Calculated properties

Compound, Case, Functional, Remark, Conduction band minimum below the vacuum level [eV]
SSeW, "nanosheet, +1.2% biaxial strain in its plane", WC, doubtful, 4.22
HfSnSe4, sheet, HSE06, "doubtful: the step to a band edge, which was taken from another method's bands, may not hold here", 6.09
GeS, "nanosheet, +0.75% biaxial strain in its plane", r2SCAN, -, 3.26
Cr2IBr5, sheet, r²SCAN+rVV10, doubtful, 4.65
ordered WSe1.5Te0.5, "nanosheet, +0.75% uniaxial strain in its plane, at right angles to a shortest lattice vector", PBE, doubtful, 3.81
ordered WS1.5Se0.5, "nanosheet, +1% uniaxial strain in its plane, at right angles to a shortest lattice vector", PBEsol, doubtful, 3.59
S2Zr, "nanosheet, +1% biaxial strain in its plane", PBE, -, 5.22
ordered Sn0.5Ge0.5HfO3, "nanosheet, +1% biaxial strain in its plane", r2SCAN, doubtful, 2.63
GeBiSbS4, sheet, PBE, -, 4.89
As2PbSi, nanosheet, rSCAN, doubtful, 3.58
SnPbSSe, "sheet, -0.75% biaxial strain in its plane", HSE06@PBE, doubtful, 3.16
WMoTe4, sheet, PBE, -, 3.55
ordered Mo0.5W0.5S2, "nanosheet, +1.5% uniaxial strain in its plane, at right angles to a shortest lattice vector", PBE, -, 4.23
SnPtSe4, "sheet, +2% biaxial strain in its plane", HSE06@PBE, -, 4.49
Ge2MoCrTe6, "sheet, +2% uniaxial strain in its plane, at right angles to a shortest lattice vector, other dimensions held", rVV10, -, 4.92
ordered Sn0.5Ge0.5S, "nanosheet, +1.5% uniaxial strain in its plane, at right angles to a shortest lattice vector, other dimensions held", HSE06@PBE, -, 3.65
ordered SnS1.5Se0.5, "nanosheet, +6% uniaxial strain along a shortest lattice vector, other dimensions held", r2SCAN, -, 5.53
HSi3, "nanosheet, -2% biaxial strain in its plane", r2SCAN, -, 3.51
I2Pb, nanosheet, PBE, -, 3.74
ordered Mg0.5Cd0.5I1.25Cl0.75, "nanosheet, +1% biaxial strain in its plane", HSE06, -, 3.54
ordered InSe0.5S0.5, nanosheet, SCAN, doubtful, 4.46
BiInSe3, nanosheet, HSE06@PBE, doubtful, 4.85
Sb2Te3, "nanosheet, +4% uniaxial strain in its plane, at right angles to a shortest lattice vector", PBE+D3(BJ), -, 4.00
Pt3S2Se6Sn, nanosheet, RPBE, -, 4.33
ordered In0.5Ga0.5Se, "nanosheet, +0.8% uniaxial strain along a shortest lattice vector", LDA, doubtful, 4.33
MoSe2, sheet, r2SCAN, -, 4.02
CrIO, nanosheet, HSE06, not the ground state, 3.84
GaTe, nanosheet, LDA, -, 3.98
ordered W0.5Mo0.5O3, "nanosheet, +2.4% uniaxial strain along a shortest lattice vector, other dimensions held", HSE06@PBE, doubtful, 6.49
ordered W0.5Mo0.5SSe, nanosheet, HSE06@PBE, -, 3.50
ordered Hf0.5Zr0.5Se2, "nanosheet, +1% biaxial strain in its plane", rSCAN, -, 5.12
ZrPtS4, "sheet, +1.6% uniaxial strain along a shortest lattice vector, other dimensions held", revPBE, -, 5.19